Computed values

PET-MAD-S 1.6+D3(BJ) (machine-learned potential) predicts that Ti₂N₂ClBr [Pmm2, no. 25] has a formation energy of -1.80 eV per atom.

DFT (PBE) gives CuAg3O2 [R-3m] a formation energy of -0.21 eV per atom.

PET-OMat-S (machine-learned potential) gives Cu₃VSe₂S₂ [Cmm2, no. 35] a formation energy of -0.56 eV per atom.

DFT (PBEsol) gives nickel indium antimonide (Ni₂InSb) [Pmn2₁, no. 31] a formation energy of -0.20 eV per atom.

PET-OMat-S (machine-learned potential) gives Co2PdPt3Ni2 [Amm2] a formation energy of -0.07 eV per atom.

SevenNet-l3i5 (machine-learned potential) predicts that YMnSi [P4/nmm] has a formation energy of -0.61 eV per atom.

revTPSS predicts that Ca₃As₂O₈ [R3̄m, no. 166] (remark: doubtful: it includes the strain energy of another functional's geometry) has a formation energy of -2.27 eV per atom. Measurements on Ca3As2O8 (R3c) find a formation enthalpy of -3330.5 kJ/mol (298 K).

revPBE+SOC predicts that Pd₃AgCu₂Sn₂ intermetallic [Pm, no. 6] (remark: doubtful: it includes the strain energy of another functional's geometry) has a formation energy of -0.24 eV per atom.

MACE-MPA-0 (machine-learned potential) predicts that potassium silver oxide (KAgO) [I4/mmm, no. 139] has a formation energy of -0.90 eV per atom.

SevenNet-l3i5 (machine-learned potential) gives GeSb₂Se₂Te₂ [R3̄m, no. 166] a formation energy of -0.05 eV per atom.

DFT (PBEsol) predicts that potassium sulfhydrate (KHS) [P2₁/m, no. 11] has a formation energy of -0.80 eV per atom. As measured, KHS (R-3m) has a formation enthalpy of -265.1 kJ/mol (298 K).

PBE+D3(BJ) predicts that TeSe11 [C2] has a formation energy of 0.00 eV per atom.

PBE+D3(BJ) gives GeSSe [P3m1, no. 156] a formation energy of -0.25 eV per atom.

DFT (PBEsol) gives Li₄C₂PN₃ [Amm2, no. 38] a formation energy of -0.48 eV per atom.

PET-MAD-S 1.6+D3(BJ) (machine-learned potential) predicts that a two-dimensional structure of BiSbTe₃ [C2/m, no. 12] (1-layer) has a formation energy of -0.16 eV per atom.

MACE-MPA-0+D3(BJ) (machine-learned potential) gives In4SbP3 [P-43m] a formation energy of -0.11 eV per atom.

PET-OMAD-S (machine-learned potential) predicts that tungsten aluminum silicide (W₂AlSi₃) [P4mm, no. 99] has a formation energy of -0.38 eV per atom.

DFT (r2SCAN) gives ordered Hf₀.₅Ti₀.₅N [P4/mmm, no. 123] (remark: doubtful: it includes the strain energy of another functional's geometry) a formation energy of -1.94 eV per atom.

DFT (r2SCAN) predicts that SnGeSiN4 [Cc] (remark: doubtful: it includes the strain energy of another functional's geometry) has a formation energy of -0.29 eV per atom.

DFT (PBEsol) predicts that CoPtSi2 [Pmc21] has a formation energy of -0.72 eV per atom.

DFT (PBE) predicts that chromium tantalum carbide (CrTaC₂) [R3̄m, no. 166] (remark: doubtful: it includes the strain energy of another functional's geometry) has a formation energy of -0.23 eV per atom.

PET-OMAD-S (machine-learned potential) gives HfZr2Ti3N6 [C2/m] a formation energy of -1.91 eV per atom.

DFT (PBEsol) gives HfGe₂Si₃N₈ [Pm, no. 6] a formation energy of -0.81 eV per atom.

optB88-vdW gives a sheet of HfZrS4 [P2/m] (1 layer) a formation energy of -1.75 eV per atom.